| Formula | System | Theory | Remark | Result |
|---|---|---|---|---|
| bare TiN (100) substrate | surface Ti atom (bonded to 5 N, and to Cl of the adsorbate; level with the adsorbate-free surface's top heavy atom; one of 2 alike) beside intact adsorbed MoO2Cl2, 0.86 nm⁻² coverage | PBEsol ΔSCF on r2SCAN+rVV10 geometries | its lab check passed, but had no case like this; its calibration, in a metal, may not carry over | Ti 2p3/2 binding energy (referenced to the Fermi level, calibrated to one measured line) 455.03 eV |
| pristine (001) facet of C54-type TiSi₂ | surface Ti atom (bonded to 8 Si, and to N of the adsorbate; 0.1 Å below the adsorbate-free surface's top heavy atom) beside reacted NO (split into N (on Si and Ti) and O (on Si and Ti)), 0.64 nm⁻² coverage | r2SCAN ΔSCF on r2SCAN+rVV10 geometries | its lab check passed, but had no case like this; the thin slab distorts; the surface is metastable, as it has a lower form; its calibration, in a metal, may not carry over; other products may be lower | Ti 2p3/2 binding energy (referenced to the Fermi level, calibrated to one measured line) 453.78 eV |
| amorphous HfO2 between TiN(001) electrodes with 5.2 more O per nm² | Ti atom (bonded to 1 F at 1.92 Å and 5 N at 2.08 to 2.17 Å; bonded to the added F; in the electrode's outer plane) at F on O's site (1.9 Å into the amorphous HfO2 from the electrode's outer plane) in a stack | LAK ΔSCF on r2SCAN geometries | atoms' shifts narrowly missed their lab check; one small model of the interface; the stack has a lower, rebuilt form | Ti 2p3/2 binding energy relative to the Fermi level, calibrated to one measured line 455.89 eV; Ti 2p binding energy shift with respect to the average peak position within the electrode without the defect 0.96 eV |
| monoclinic ZrO₂(010) sandwiched between TiN(001) electrodes with an excess of 5.5 O atoms/nm² | Ti atom (bonded to 1 O at 2.05 Å and 5 N at 2.08 to 2.15 Å; bonded to the added O; 4.2 Å into the electrode from the electrode's outer plane) at interstitial O (2.4 Å into the electrode from the electrode's outer plane) in a stack | PBEsol ΔSCF on r2SCAN geometries | atoms' shifts narrowly missed their lab check; one small model of the interface; includes a wider rearrangement of the stack; atoms move off their sites | Ti 2p3/2 binding energy relative to the Fermi level, calibrated to one measured line 455.56 eV; Ti 2p binding energy shift with respect to the average peak position within the electrode without the defect 0.08 eV; initial-state component of the Ti 2p binding-energy shift, referenced to the average peak position inside the electrode in the defect-free structure 0.10 eV; ΔE_B(Ti 2p), final-state component, with zero at the mean line inside the electrode of the defect-free stack -0.02 eV |